DFT results

When MnCoRuSn (Pmmm, no. 47) is calculated with AM05 (remark: doubtful: it includes the strain energy of another functional's geometry), the energy of mixing from MnCo2Sn and MnRu2Sn in the P4/mmm structure is 44.29 meV/atom.